First-principles data

compound & space group & case & theory & result \\
\hline
CdZnSSe & R3m & - & Stillinger-Weber (force field) & atomic volume 23.8 Å³/atom \\
CaO₆SnSrTi & P4mm, No. 99 & - & SevenNet-l3i5+D3(BJ) (machine-learned potential) & min. optical phonon freq. at Γ (imag. as negative) -124.7 cm⁻¹ \\
CdCl2 & - & sheet & LDA & mean in-plane stiffness (2D Young's modulus) 28.76 N/m \\
Al₅InSb₆ & C222, No. 21 & +1.2% uniaxial strain along [100] & HSE06@PBE & computed lowest direct band-gap energy E_dir 1.710 eV \\